LC-ωPBE-D3(BJ)/SMD//B3LYP-D4 run on aqueous Si-N bond scission in Si(SiH3)3-NHSiH3, a silicon-rich nitride cluster, by HF, associative attack at 1 molar etchant, with 3 more water molecules included explicitly (remark: this method missed its lab check) finished: Gibbs free energy of association of the separated reactants into the reactant complex at 25 °C = 25.9 kJ mol⁻¹, relative Gibbs energy of TS1 (Si-F formation, 25 °C, separated reactants taken as zero) = 58.4 kJ mol⁻¹, free energy ΔG of the reaction intermediate referenced to infinitely separated reactants (adduct, 25 °C) = 6.3 kJ mol⁻¹, product-complex free energy at 25 °C, referenced to the free reactants = -0.7 kJ mol⁻¹
r2SCAN on r2SCAN+rVV10 geometries run on hydroxylated α-Al2O3(0001), with 15.3 bridging OH per nm², adsorbed product of the step O-H* + AlMe3 → O-AlMe2* + CH4, coverage 0.73 per nm² (remark: the product may have lower forms) finished: ΔE_vac (adsorbate-covered minus adsorbate-free surface) = 0.69 eV
r2SCAN molecular dynamics run on InP (F-43m), recoiling P atom, bonded to 4 In, 144-atom cell at 0 K, kicked about 3° off [111], 68° from pointing at a bonded neighbour, on a line that passes 2.2 Å from the In atom 4.4 Å ahead, one trajectory after a recoil of 9.09 eV finished: primary knock-on atom (PKA) kinetic energy Ek at a simulation time of 437.81 fs = 0.21 eV
r2SCAN+rVV10//rev-vdW-DF2 run on cleavage of MoOCl4* into MoOCl3* + Cl* on a Mo3Si(110) slab terminated by Si and pre-covered by 5.9 CH3 per nm², in-plane cell area 1.35 nm² (remark: the same calculation in rev-vdW-DF2 missed its lab check on clean surfaces' barriers; the layer rearranges into a higher form than its reference, and a lower one may exist; no saddle, and the path may rise further) finished: energy of the highest point on the proposed path relative to the gas-phase reactant = -2.63 eV
HSE06 on r2SCAN geometries run on amorphous indium gallium zinc oxide with an atomic ratio of In:Ga:Zn = 3:2:1, O atom (bonded to 3 In and 1 Ga; 2.79 Å from the defect) at an O vacancy holding one H (charge +1; as H on metal; the missing O was bonded to 1 In, 1 Ga and 1 Zn; nearest metals Ga at 1.7 Å, In at 2.0 Å, Zn at 3.2 Å, Ga at 3.2 Å and In at 3.7 Å) (remark: such values missed their lab check; a learned potential made the glass; includes a lasting rearrangement of the glass) finished: ¹⁷O QCC (C_Q) = 2.68 MHz
ωB97M-V with measured sublimation enthalpies and rev-vdW-DF2's formation energy of the solid run on reaction Cu(P(CH3)3)(acac)(g) + 7 AlH(CH3)2(g) → CuAl2(s) + Al(acac)(CH3)2(g) + 4 Al(CH3)3(g) + P(CH3)3(g) + 7/2 H2(g), acac: acetylacetonate (remark: this method missed its lab check) finished: reaction enthalpy ΔH at T = 298 K = -5.76 eV
HSE06-D3(BJ)//r2SCAN+rVV10 run on α-cristobalite SiO2(101) with 4.9 single silanols per nm², reaction O-Co(iPr-amd)* + NH3 → O-Co(NH2)* + HiPr-amd (co-reactant's ligand exchange; following O-H* + Co(iPr-amd)2 → O-Co(iPr-amd)* + HiPr-amd; the grafted Co is bonded to one O and one OH of the surface; iPr-amd = N,N'-diisopropylacetamidinato), 1.63 nm² cell (remark: not checked against measurements; the reference surface isn't in its lowest form; the reference surface relaxed to a lower form) finished: adsorption energy before reaction, E(adsorbed) − E(separated) = -0.98 eV, E_rxn (separated products vs. separated reactants) = 1.17 eV, overall reaction energy at the best site found, separated reactants to separated products = 0.87 eV, pre-desorption reaction energy, from separated reactants to adsorbed products = -0.48 eV, desorption energy of the gas-phase product = 1.65 eV
RPBE ΔSCF on r2SCAN+rVV10 geometries run on clean Mo(110), O atom (bonded to C and Hf) of intact adsorbed Hf(OtBu)4, adsorption density 0.65 nm⁻² (remark: not checked against measurements) finished: core-level O 1s binding-energy shift (relative to O bonded to C and Hf in gaseous Hf(OtBu)4, after adding the adsorbate-free surface's work function) = -0.58 eV
B3LYP-D4/C-PCM run on first transition state in the aqueous oxidation of the Si-H bond of Si-H on the dimer of a nine-atom cage cut from Si(100) and capped with H (a cluster model of silicon) by H2O2 with F⁻, 3 further explicit waters, etchant at 1 mol/L, its parts already together, multistep oxidation; at this point: Si-O forms and 2 H transfers finished: Si–H_LG distance (LG: leaving group) = 1.487 angstrom, magnitude of the imaginary wavenumber = 162 cm⁻¹, forming Si–O bond distance = 2.364 angstrom, angle θ between the incipient bond and the bond to the leaving group (LG) = 73 °
r2SCAN with half a core hole run on amorphous ternary oxide containing indium and zinc in a mole ratio of 1 to 1, O atom (of a hydroxyl; neighbours Zn at 2.18 Å (which has 5 O), In at 2.24 Å (5 O), In at 2.25 Å (5 O); H at 0.986 Å; 0.99 Å from the defect) at interstitial H (charge +1; as a hydroxyl; nearest metals Zn at 2.3 Å, Zn at 2.3 Å, Zn at 2.6 Å, In at 2.6 Å and In at 2.8 Å), broadened by 1 eV, energy scale aligned to the experimental peak of ZnO (remark: such values missed their lab check; a learned potential made the glass) finished: O K-edge absorption onset at a cross section of 0.25 Mb = 532.72 eV, normalized first moment of the O K-edge XAS spectrum over 528–548 eV = 539.94 eV, 1st peak energy in O K-XANES (of 2 peaks) = 534.6 eV, O K-edge XAS peak position (peak 2 of 2) = 540.2 eV
DFT-HSE06 run on monoclinic HfO2 (No. 14), interstitial O neighboring a Nb-on-Hf substitution, charge -2, spin 1/2, about C1 symmetry, nucleus: Nb with 8 O at 2.03 to 2.37 Å, part of the defect and with the most spin (remark: transition-metal guests' couplings missed their lab check; much of the isotropic part may be the PAW potential's error; the PAW potential put a test molecule's isotropic part far off; the orbital term is left out, and may be large) finished: ⁹³Nb principal hyperfine coupling constant of smallest magnitude = -52.1 MHz, intermediate-magnitude principal value of the ⁹³Nb hyperfine tensor = -318 MHz, largest-magnitude ⁹³Nb A-tensor eigenvalue = -382 MHz, core-polarization contribution to the ⁹³Nb isotropic hyperfine coupling constant = -49.4 MHz
optB88-vdW//rev-vdW-DF2 run on reaction Ni(EtCp)* + H* → Ni* + EtCpH* on Al-terminated NiAl(100), EtCpH: 1-ethylcyclopentadiene (remark: the same calculation in rev-vdW-DF2 missed its lab check; the saddle is only one stage's, and another may be higher; DFT didn't follow the whole path; the saddle is mainly another motion than the bond's breaking) finished: activation energy relative to the separately adsorbed reactants = 1.76 eV